Q: What does DFT-r2SCAN give for Co at a Σ = 7 (321)[-111] symmetric tilt boundary in BCC W (lowest-energy site, one solute atom per 0.94 nm²)?
A: The shortest Co-W distance from the solute is 2.49 Å, the Bader charge of the Co solute is -0.39 e, the Hirshfeld magnetic moment of the Co solute is 1.43 μB and the Voronoi volume of the Co solute is 15.0 Å³.